First-principles data

## Ru4AgGa5 in P4/mmm, No. 123
r²SCAN results
mean Bader basin volume V_Bader of Ru: 16.4 Å³
mean Bader basin volume V_Bader of Ag: 17.4 Å³
mean Bader basin volume V_Bader of Ga: 11.5 Å³

## Sc2MnRh5B2 in P4/mbm, No. 127
r²SCAN results
Im ε_inter at ħω = 0.5 eV: 29
Im ε_inter at ħω = 0.75 eV: 39
Im ε_inter at ħω = 1 eV: 28
Im ε_inter at ħω = 1.25 eV: 27
Im ε_inter at ħω = 1.5 eV: 28
Im ε_inter at ħω = 2 eV: 21